Computed values

tetragonal K<sub>5</sub>HCl<sub>4</sub> (I4/m) | HSE | calculated minimum direct energy gap: 5.50 eV
tetragonal Na<sub>4</sub>TeO<sub>5</sub> (I4) | HSE | calculated minimum direct energy gap: 3.86 eV
AgCuSe (P212121) | HSE | calculated minimum direct energy gap: 0.20 eV
triclinic Mn<sub>2</sub>Pt<sub>5</sub>O<sub>12</sub> (P-1) | r2SCAN+U+rVV10 | calculated minimum direct energy gap: 1.67 eV